First-principles data

When the first intermediate in the aqueous cleavage of the Si-N bond of Si(NHSiH3)2(NH2)-NH2 (a cluster model of silicon nitride) by F⁻ (3 further explicit waters, etchant at 1 mol/L, associative path; at this point: adduct) is calculated with B3LYP-D4/C-PCM, the Si-N distance (bond to the leaving group) is 1.775 Å, the Si-F distance (new bond) is 1.882 Å and the angle between the new bond and the bond to the leaving group is 85 degrees. When the second transition state (TS2) for breaking the Si-N bond of the Si3N4 model cluster Si(NH2)3-N(SiH3)2 with H2PO4⁻(aq) (3 further explicit waters, etchant at 1 mol/L, associative path; at this point: H transfer) is calculated with B3LYP-D4/C-PCM, the Si-N distance (bond to the leaving group) is 1.974 Å and the magnitude of the imaginary frequency is 1062 cm-1. We ran B3LYP-D4/C-PCM on the third intermediate in the aqueous cleavage of the Si-N bond of Si(NH2)2F-NHSiH3 (a cluster model of silicon nitride) by HF (6 further explicit waters, etchant at 1 mol/L, associative path; at this point: adduct) and found that its Si-N distance (bond to the leaving group) is 1.773 Å, its Si-O distance (new bond) is 1.865 Å and its angle between the new bond and the bond to the leaving group is 176 degrees. We ran B3LYP-D4/C-PCM on the second transition state (TS2) for breaking the Si-N bond of the Si3N4 model cluster Si(NH2)2(OH)-NHSiH3 with H2PO4⁻(aq) (3 further explicit waters, etchant at 1 mol/L, associative path; at this point: H transfer) and found that its Si-N distance (bond to the leaving group) is 1.872 Å and its magnitude of the imaginary frequency is 874 cm-1. When the second intermediate in the aqueous cleavage of the Si-N bond of Si(NH2)3-NH2 (a cluster model of silicon nitride) by H3PO4 with H3O⁺ (3 further explicit waters, etchant at 1 mol/L, its parts already together, associative path; at this point: adduct) is calculated with B3LYP-D4/C-PCM, the Si-N distance (bond to the leaving group) is 1.741 Å, the Si-O distance (new bond) is 1.880 Å and the angle between the new bond and the bond to the leaving group is 91 degrees. When the transition state of the gas-phase reaction Si(CH3)3(N(CH3)2) + Si(OCH3)(OSiH3)3 → Si(CH3)3(OSi(OSiH3)3) + N(CH3)3 (singlet path; second reactant: a molecular model of a methoxy group; surface modeled: silica) is calculated with ωB97X-D3(BJ), the Si-N distance (breaking bond) is 1.82 Å, the Si-N Mayer bond order (breaking bond) is 0.76, the C-O distance (breaking bond) is 2.00 Å, the C-O Mayer bond order (breaking bond) is 0.34, the Si-O distance (forming bond) is 2.47 Å and the Si-O Mayer bond order (forming bond) is 0.12. We ran B3LYP-D4/C-PCM on the second transition state in the aqueous cleavage of the Si-N bond of Si(NH2)2F-NHSiH3 (a cluster model of silicon nitride) by acetic acid (3 further explicit waters, etchant at 1 mol/L, associative path; at this point: H transfer) and found that its Si-N distance (bond to the leaving group) is 1.730 Å and its magnitude of the imaginary frequency is 731 cm-1. We ran B3LYP-D4/C-PCM on the first intermediate in the aqueous cleavage of the Si-N bond of Si(NH2)3-NHSiH3 (a cluster model of silicon nitride) by water (helped by H2PO4⁻) (3 further explicit waters, etchant at 1 mol/L, associative path; at this point: adduct) and found that its Si-N distance (bond to the leaving group) is 1.739 Å, its Si-O distance (new bond) is 1.857 Å and its angle between the new bond and the bond to the leaving group is 90 degrees. We ran ωB97X-D3(BJ) on the transition state of the gas-phase reaction Si(CH3)3(NHSi(CH3)3) + cyclo[NHSiH2NHSiH2] → Si(CH3)3(NHSiH2NHSiH2NHSi(CH3)3) (singlet path; second reactant: a molecular model of a silazane ring of two Si; surface modeled: silicon nitride) and found that its Si-N distance (longer forming bond) is 1.94 Å and its Si-N Mayer bond order (longer forming bond) is 0.74. When the second intermediate in the aqueous cleavage of the Si-N bond of SiF3-NHSiH3 (a cluster model of silicon nitride) by two HF (3 further explicit waters, etchant at 1 mol/L, its parts already together, associative path; at this point: adduct) is calculated with B3LYP-D4/C-PCM, the Si-N distance (bond to the leaving group) is 1.908 Å. When INT2 for aqueous H2SO4-assisted Si–N hydrolysis of the Si3N4 model cluster Si(NH2)3-N(SiH3)2 (3 further explicit waters, etchant at 1 mol/L, its parts already together, associative path; at this point: adduct) is calculated with B3LYP-D4/C-PCM, the Si-N distance (bond to the leaving group) is 1.756 Å, the Si-O distance (new bond) is 1.669 Å and the angle between the new bond and the bond to the leaving group is 111 degrees. When the second intermediate in the aqueous cleavage of the Si-N bond of Si(OH)3-NHCH3 (a cluster model of SiCN) by F⁻ (3 further explicit waters, etchant at 1 mol/L, associative path; at this point: adduct) is calculated with B3LYP-D4/C-PCM, the Si-N distance (bond to the leaving group) is 1.968 Å, the Si-F distance (new bond) is 1.726 Å and the angle between the new bond and the bond to the leaving group is 176 degrees.